According to LAK on r2SCAN geometries, an In atom (bonded to 6 O; 3.88 Å from the defect) at interstitial H (charge -1; as H on metal; nearest metals In at 1.8 Å, In at 2.2 Å, In at 2.5 Å, In at 3.0 Å and In at 3.1 Å) in amorphous indium-gallium oxide (3:1 In:Ga) (remark: such values missed their lab check, which had only other elements; a learned potential made the glass; usually not the lowest form at this charge) has a quadrupole coupling constant C_Q of ¹¹⁵In of -172 MHz.

At the harmonic transition-state theory on optB88-vdW//rev-vdW-DF2 level, the reaction Si(CH3)3(OC(CF3)(CHC(CF3)(O)))* → hfac* + Si(CH3)3* on Ru(0001) (hfac: hexafluoroacetylacetonate) (remark: the same calculation in rev-vdW-DF2 missed its lab check on barriers) shows a log10 of the forward rate constant in s⁻¹ at 200 °C of 0.6, a log10 of the forward rate constant in s⁻¹ at 300 °C of 2.5, a log10 of the forward rate constant in s⁻¹ at 400 °C of 3.9, a log10 of the site-normalized backward rate constant in s⁻¹ at unit coverages, 300 °C of 4.1 and a log10 of the reaction probability per incident gas molecule at 300 °C of 0.0.

At the a collision-limit estimate on CCSD(T)//PBE0-D3(BJ) level, the gas-phase reaction BH3 → BH2 + H (remark: not checked against measurements) shows a log10(k∞,max/s⁻¹) at 200 °C of -31.5, a log10(k∞,max/s⁻¹) at 300 °C of -23.0 and a log10(k∞,max/s⁻¹) at 400 °C of -17.0.

According to r2SCAN+rVV10//rev-vdW-DF2, CNH adsorbed on Al-terminated γ-TiAl(110) (remark: the same calculation in rev-vdW-DF2 missed its lab check; the slab's lower magnetic state isn't used) has a formation energy w.r.t. CH4(g) + NH3(g) + H2(g) of 1.39 eV.

At the ωB97M-V//r2SCAN+rVV10 level, the reaction O-H* + RuO4 → O-RuO3(OH)* on SiOCH, modeled as methylated amorphous SiO2 with 2.8 Si-CH3 and 1.4 OH per nm² (1.45 nm² periodic slab model) (remark: r2SCAN+rVV10 missed its lab check on barriers; one patch of a glass that a learned potential made; the slab may have a lower form) shows a ΔE_TS (vs. separated reactants) of 0.99 eV.

According to DFT-r2SCAN, the O-site N dopant in amorphous InGaZnO (In/Ga/Zn = 3/2/1) (charge -1, as a nitride ion, with N bonded to Ga at 1.86 Å, Ga at 1.87 Å, In at 2.12 Å, In at 2.18 Å) (remark: a learned potential made the glass) has a highest defect-mode frequency in the harmonic, fixed-host approximation of 719 cm⁻¹ and a Bader effective charge of that N of -1.63 e.

At the rev-vdW-DF2 level, the MoSi2(10-11) surface reaction CH3CH2CH3* → CH3CH2CH2* + H* (hexagonal crystal structure, Si-terminated slab) (remark: this method missed its lab check) shows an energy barrier for the surface reaction from the adsorbed initial state of 1.44 eV and a transition-state energy relative to the gas-phase reactant of 1.11 eV.

At the ωB97M-V//ωB97X-D3(BJ) level, gaseous RhOCl2 (name: dichlorooxorhodium) (remark: not checked against measurements; a ground state's spin is unsure) shows an IP_ad of 10.63 eV.